Computed values

At the r2SCAN level, the (10-10) surface of Na3Sr3Sb2Bi in P-62m (14.2 Å film) shows a surface energy σ of 0.66 J/m^2.
At the HSE06 level, Va_Pt⁰ in Al₄Ni₂PtRu in P4mm (32 atoms/cell) shows an average DOS within approximately ±0.4 eV of the Fermi level of 0.277 states/eV per atom.
According to vdW-DF-C09, Sn₂Au₂LaBa in P3̄m1 has an average DOS within approximately ±0.2 eV of the Fermi level of 0.563 states/eV per atom.
According to r2SCAN+D3(BJ), Hᵢ⁰ in ScLiAs₂O₇ in C2 (33-atom supercell, elemental reference states) (remark: doubtful: it includes the strain energy of another functional's geometry) has a formation energy E_f of 0.96 eV.
According to SOGGA, Pt_Ni (8-fold site) in CaCu5-type Ni₅Yb (1/30 substitution) (remark: doubtful: it includes the strain energy of another functional's geometry) has a substitution energy E_sub of -0.74 eV.
According to HSEsol, an AlZnBaSi₂(100) slab in I4̄m2 (thickness t = 4.4 Å) has a calculated band gap Eg of 0.00 eV.
At the r2SCAN+SOC level, IrY₂Si₂ in P4/mbm shows a mean atomic volume of 18.9 Å^3/atom.
According to HISS, Ga₂S₂Se in I4₁md has a calculated width of the largest electronic gap close to EF of 3.972 eV and a calculated ε(lowest unoccupied) − ε(highest occupied) of 3.972 eV.
At the PBEsol level, the (010) surface of TbTaO4 in C2/c (5.5 Å film) shows a surface energy σ of 1.41 J/m^2.
At the r2SCAN level, Sn₅As₄P in I4/mmm shows an E_f of -0.03 eV atom⁻¹.
At the PBEsol level, a thin (100)-oriented layer of dicobalt germanide (approximately 7 Å thick, with Ir on the outermost Co sites) shows a work function of 4.84 eV.
According to r2SCAN+D3(BJ), GaAlIn₂Se₃Te in Pm has a hole effective mass (harmonic mean over directions) of 0.320 m₀, a Voigt–Reuss–Hill shear modulus of 16.08 GPa, a VRH-averaged elastic modulus E of 40.06 GPa, an enthalpy of mixing ΔH_mix from the Pm end members In₂Ga₂Se₃Te and In₂Al₂Se₃Te of -3.888 meV/atom and a Poisson's ratio from the Hill-averaged bulk and shear moduli of 0.245.
At the vdW-DF-cx level, Al_Y⁰ in B2 AlY (32 atoms/cell) shows an average DOS within approximately ±0.4 eV of the Fermi level of 0.472 states/eV per atom.
At the LDA level, Al₇Cu₄Co₃ in P4/mmm (remark: doubtful: it includes the strain energy of another functional's geometry) shows an E_f of -0.41 eV atom⁻¹.
At the PET-OMat-S (machine-learned potential) level, AlFe₄VSi₂ in R3̄m shows a B0 of 233 GPa.
According to rev-vdW-DF2, a two-dimensional (2D) nanosheet of GaIn₃Se₂S₂ in Pm (1 layer thick) has a calculated lowest direct bandgap of 1.658 eV.
At the r2SCAN+D3(BJ) level, Br_S in germanium disulfide in P4₂/nmc (1/16 substitution) shows a calculated width of the largest electronic gap close to EF of 1.039 eV and a calculated ε(lowest unoccupied) − ε(highest occupied) of 0.000 eV. Experiment gives undoped GeS2 (amorphous) an optical gap of 3.15 eV.
At the r2SCAN+SOC level, Ag_Rh in AlRhY₄ in F4̄3m (1/4 substitution) shows a substitution energy E_sub of 1.69 eV.
At the SevenNet-l3i5 (machine-learned potential) level, a neutral Zr-on-Hf antisite in Y2HfZrN4 in P2/m (32-atom cell, from the pure elements) shows a formation energy E_f of 0.21 eV.
According to PBEsol, uranium trialuminide in Pm3̄m (remark: not the ground state; doubtful) has an average electron speed at the Fermi level of 1.925 10⁵ m/s.
According to SG4, a Sn₂Cu(100) slab in Pnma (thickness t = 5.3 Å) (remark: doubtful: it includes the strain energy of another functional's geometry) has a surface energy σ of 0.64 J/m^2.
At the LDA level, Va_Cu⁰ (site 1 of 5) in pentacopper silicide in Cm (36-atom host supercell, Cu-rich regime) (remark: doubtful: it includes the strain energy of another functional's geometry) shows a formation energy E_f of 0.89 eV.
At the LAK level, Ag₂SrS₂ in P3̄m1 (remark: doubtful: it includes the strain energy of another functional's geometry) shows an E_f of -1.11 eV atom⁻¹.
According to PBE0, cubic double perovskite strontium aluminum niobate has a calculated width of the largest electronic gap close to EF of 5.372 eV and a calculated ε(lowest unoccupied) − ε(highest occupied) of 5.372 eV.